Simulation summary

| formula | case | theory | remark | thermodynamic threshold (T = 0 K) [eV] |
|---|---|---|---|---|
| the gas-phase ion-pair formation e⁻ + PEt → P⁻ + C2H5⁺ + e⁻ | - | r²SCAN-D4//ωB97X-D3(BJ) | not checked against measurements | 10.03 |
| gas-phase dissociative ionization e⁻ + tBuOH → CH3C(CH2)(CH3)OH + H⁺ + 2 e⁻ | parent molecule: tert-butanol | B2GP-PLYP-D3(BJ)//ωB97X-D3(BJ) | this method's mean absolute error is over its lab check's limit | 17.83 |
| the gas-phase dissociative electron attachment e⁻ + Si(OMe)4 → Si(OMe)3 + OCH3⁻ | - | CCSD(T)//ωB97X-D3(BJ) | not checked against measurements | 3.88 |
| the gas-phase dissociative ionization e⁻ + Rh(OMe)3 → Rh(OMe)2 + OCH3⁺ (rearranged) + 2 e⁻ | - | ωB97M-V//ωB97X-D3(BJ) | not checked against measurements | 9.20 |
| gas-phase dissociative electron attachment e⁻ + GaMeCl2 → GaMeCl⁻ + Cl | - | r²SCAN-D4//ωB97X-D3(BJ) | not checked against measurements | 2.59 |
| dissociative electron capture by gaseous TaBr5 to give TaBr4 + Br⁻ | - | B2GP-PLYP-D3(BJ)//ωB97X-D3(BJ) | not checked against measurements | -0.20 |
| gas-phase dissociative ionization e⁻ + nOctSH → CH2CH2CH2CH2CH2CH2SH + C2H5⁺ + 2 e⁻ | parent molecule: 1-octanethiol | ωB97M-V//ωB97X-D3(BJ) | not checked against measurements | 11.73 |
| the gas-phase dissociative electron attachment e⁻ + CH2SiMe3 → CH3Si(CH2)CH3 + CH3⁻ | parent molecule: trimethylsilylmethyl radical | ωB97M-V//ωB97X-D3(BJ) | not checked against measurements | 2.25 |
| gas-phase dissociative electron attachment e⁻ + AlMeI2 → AlMeI⁻ + I | - | B2GP-PLYP-D3(BJ)//ωB97X-D3(BJ) | not checked against measurements | 1.83 |
| the gas-phase dissociative ionization e⁻ + TiH2Cl2 → TiH2Cl⁺ (rearranged) + Cl + 2 e⁻ | - | B2GP-PLYP-D3(BJ)//ωB97X-D3(BJ) | not checked against measurements | 11.80 |
| gas-phase ion-pair formation e⁻ + TeH(SiMe3) → Te(SiMe3)⁺ + H⁻ + e⁻ | - | PBE0-D3(BJ)//ωB97X-D3(BJ) | not checked against measurements | 9.98 |
| the gas-phase dissociative ionization e⁻ + ZrF4(thf) → ZrF4⁺ + THF + 2 e⁻ | thf: tetrahydrofuran | PBE0-D3(BJ)//ωB97X-D3(BJ) | not checked against measurements | 14.56 |
| gas-phase dissociative ionization e⁻ + AlMe2(SiMe3) → AlMe(SiMe3) + CH3⁺ + 2 e⁻ | - | CCSD(T)//ωB97X-D3(BJ) | not checked against measurements | 13.23 |
| gas-phase dissociative ionization e⁻ + NEt2 → CH3CH2NCH2⁺ + CH3 + 2 e⁻ | parent molecule: diethylaminyl radical | CCSD(T)//ωB97X-D3(BJ) | not checked against measurements | 9.89 |
| dissociative electron capture by gaseous CHFClBr to give CFClBr + H⁻ | - | CCSD(T)//ωB97X-D3(BJ) | not checked against measurements | 3.41 |
| gas-phase electron-impact dissociative ionization ZnCl2(NH3) + e⁻ → NH3⁺ + ZnCl2 + 2e⁻ | - | r²SCAN-D4//ωB97X-D3(BJ) | not checked against measurements | 10.82 |
| the gas-phase ion-pair formation e⁻ + SiH2(NHtBu)2 → SiH(NHtBu)2⁺ + H⁻ + e⁻ | - | PBE0-D3(BJ)//ωB97X-D3(BJ) | not checked against measurements | 8.42 |
| the gas-phase dissociative electron attachment e⁻ + TiMeF2 → TiMeF + F⁻ | - | PBE0-D3(BJ)//ωB97X-D3(BJ) | not checked against measurements | 3.09 |
| F atom elimination from C2F3 upon gas-phase electron capture to leave the C2F2⁻ anion | parent molecule: trifluorovinyl radical | B2GP-PLYP-D3(BJ)//ωB97X-D3(BJ) | not checked against measurements | 2.51 |
| gas-phase dissociative ionization e⁻ + MoCpMe(CO)3 → MoMe(CO)3⁺ + Cp + 2 e⁻ | - | B2GP-PLYP-D3(BJ)//ωB97X-D3(BJ) | not checked against measurements | 11.78 |
| gas-phase ion-pair formation e⁻ + Bi(vinyl) → Bi⁺ + C2H3⁻ + e⁻ | - | ωB97M-V//ωB97X-D3(BJ) | not checked against measurements; an atom's spin-orbit lowering may be too small | 8.70 |
| gas-phase electron-impact dissociative ionization e + Cu(CO)3 → Cu(CO)2⁺ + CO + 2e | - | CCSD(T)//ωB97X-D3(BJ) | not checked against measurements | 6.70 |
| the gas-phase dissociative electron attachment e⁻ + RuF2Cl2 → RuF2Cl⁻ + Cl | - | CCSD(T)//ωB97X-D3(BJ) | not checked against measurements; some of this molecule's thresholds have a large triples correction; a ground state's spin is unsure | -1.15 |
| the gas-phase dissociative electron attachment e⁻ + MoHCl4 → MoCl4⁻ + H | - | ωB97M-V//ωB97X-D3(BJ) | not checked against measurements | -1.69 |
| the gas-phase dissociative ionization e⁻ + GeClBr3 → GeBr3 + Cl⁺ + 2 e⁻ | - | CCSD(T)//ωB97X-D3(BJ) | not checked against measurements | 16.59 |
| the gas-phase dissociative electron attachment e⁻ + Si(CH2Ph)Cl3 → Si(CH2Ph)Cl2⁻ + Cl | - | r²SCAN-D4//ωB97X-D3(BJ) | not checked against measurements | 2.42 |
| dissociative electron capture by gaseous SOF3 to give SF3 + O⁻ | - | B2GP-PLYP-D3(BJ)//ωB97X-D3(BJ) | not checked against measurements | 2.53 |
| gas-phase ion-pair formation e⁻ + Nb(NtBu)H3 → NbH3⁻ + NtBu⁺ (rearranged) + e⁻ | - | CCSD(T)//ωB97X-D3(BJ) | not checked against measurements; some of this molecule's thresholds have a large triples correction | 11.10 |
| the gas-phase ion-pair formation e⁻ + AlH(OMe) → Al(OMe)⁺ + H⁻ + e⁻ | - | r²SCAN-D4//ωB97X-D3(BJ) | not checked against measurements | 9.48 |
| gas-phase ion-pair formation e⁻ + allyl → C2H3⁺ + CH2⁻ + e⁻ | parent molecule: allyl radical | ωB97M-V//ωB97X-D3(BJ) | not checked against measurements | 13.14 |
| gas-phase ion-pair formation e⁻ + MoO2(OiPr) → MoO(OiPr)⁺ + O⁻ + e⁻ | - | ωB97M-V//ωB97X-D3(BJ) | not checked against measurements | 12.19 |
| gas-phase dissociative ionization e⁻ + AlMe3(OMe2) → AlMe2(OMe2) + CH3⁺ + 2 e⁻ | - | CCSD(T)//ωB97X-D3(BJ) | not checked against measurements | 13.49 |